DFT results

We ran PBEsol on zb-GaN:Mg,Ta with Mg on 16.7% and Ta on 8.33% of cation sites (stress-free, one quasi-random Ga36Mg8Ta4N48 cell) (remark: not checked against measurements) and found that its total energy difference with respect to the wurtzite phase is 74.6 meV per formula unit.

When zb-AlN:Ga,Gd with Ga on 16.7% and Gd on 16.7% of cation sites (stress-free, one quasi-random Al32Ga8Gd8N48 cell) is calculated with r2SCAN (remark: not checked against measurements; sensitive to the k-mesh or electronic state), the total energy difference with respect to the wurtzite phase is 43.8 meV per formula unit.

We ran HSE06 on r2SCAN+rVV10 geometries on rock salt ZnO with Na on 4.17% of the cation sites and In on 4.17% of the cation sites (stress-free, one quasi-random Zn44Na2In2O48 cell) (remark: the same calculation in r2SCAN+rVV10 missed its lab check) and found that its total energy difference with respect to the wurtzite phase is 218.0 meV per formula unit.

When Sb-doped rocksalt AlN with 8.33% of the cation sites substituted (stress-free, one quasi-random Al44Sb4N48 cell) is calculated with r2SCAN+rVV10 (remark: this method missed its lab check), the total energy difference with respect to the wurtzite phase is 445.2 meV per formula unit.

When zinc blende AlN with Mg on 12.5% of the cation sites and W on 4.17% of the cation sites (stress-free, one quasi-random Al40Mg6W2N48 cell) is calculated with r2SCAN (remark: not checked against measurements), the total energy difference with respect to the wurtzite phase is 53.2 meV per formula unit.

We ran LDA on Be/Sn co-doped rocksalt AlN with 12.5% Be and 12.5% Sn on the cation sites (stress-free, one quasi-random Al36Be6Sn6N48 cell) (remark: the same calculation in r2SCAN+rVV10 missed its lab check) and found that its total energy difference with respect to the wurtzite phase is 302.7 meV per formula unit.

When zinc blende ZnO with Se on 2.08% of the anion sites (stress-free, Zn48O47Se cell) is calculated with HSE06 on r2SCAN+rVV10 geometries (remark: not checked against measurements), the total energy difference with respect to the wurtzite phase is 21.0 meV per formula unit.

When zb-AlN:In,Y with In on 4.17% and Y on 4.17% of cation sites (stress-free, one quasi-random Al44In2Y2N48 cell) is calculated with LDA (remark: not checked against measurements), the total energy difference with respect to the wurtzite phase is 47.0 meV per formula unit.

When layered hexagonal (held flat) GaN with Sr on 12.5% of the cation sites and Hf on 12.5% of the cation sites (stress-free, one quasi-random Ga36Sr6Hf6N48 cell) is calculated with HSE06 on r2SCAN+rVV10 geometries (remark: not checked against measurements), the total energy difference with respect to the wurtzite phase is 331.8 meV per formula unit.